Calculated properties

Compound	System	Theory	Remark	Result
a free-standing (011) film of 8 cation layers cut from monoclinic (P21/c) Hf0.5Zr0.5O2	Hf and Zr in alternate planes, with 3 HF taken up on each face per 38 Å² cell	r²SCAN+rVV10	not checked against measurements; sensitive to the arrangement of H	mean bond length of F bound to 1 cation (at the face with the higher vacuum level) 1.97 Å; mean Bader charge of F bound to 1 cation (at the face with the higher vacuum level) -0.74 e; mean d(M–F_2c) on the higher-E_vac face 2.13 Å; average net Bader charge of F with 2 cation neighbors at the face with the higher E_vac -0.77 e; mean d(M–O_3c) on the higher-E_vac face 2.09 Å; average net Bader charge of O with 3 cation neighbors at the face with the higher E_vac -1.30 e
substrate-free ZrO2 film with a thickness of 8 cation layers, cut parallel to the (101) plane of the polar Pca21 crystal	polar axis c, with 1 HF taken up on each face per 37 Å² cell	r²SCAN+rVV10	not checked against measurements; it may have no barrier to the lower form; only metastable	⟨d(F–cation)⟩ for F bound to 1 cation, positive polar face 1.96 Å; average Bader charge of F with 1 cation neighbour(s) at the positive polar face -0.74 e; mean M–(μ_3-O) bond distance on the face with positive bound charge 2.13 Å; mean net Bader charge of O coordinated to 3 metal atoms at the positive polar face -1.31 e; average cation–OH bond length for 2-fold coordinated OH on the positive polar surface 2.20 Å; Bader charge averaged over OH species bonded to 2 cations at the surface with positive bound charge -0.70 e